K4 Pd1 Pt1 S4 in Cm / HSE (remark: doubtful: it includes the strain energy of another functional's geometry) / energy of mixing from K2PdS2 and K2PtS2 in the Cmc21 structure: 0.042 meV/atom